DFT results

TASK gives W_Ga defect near the interface between amorphous HfO2 and the amorphous InGa3Zn2O8 beneath it (z = 1.5 Å into amorphous InGa3Zn2O8, with z = 0 at interface 1) (remark: one site in one model; one charge is only metastable; the glass itself may hold the carrier; includes a wider rearrangement of the stack) a thermodynamic transition level ε(+3/+2) relative to the valence band maximum of amorphous InGa3Zn2O8 of 3.03 eV and a thermodynamic transition level ε(+2/0) relative to the valence band maximum of amorphous InGa3Zn2O8 of 3.59 eV.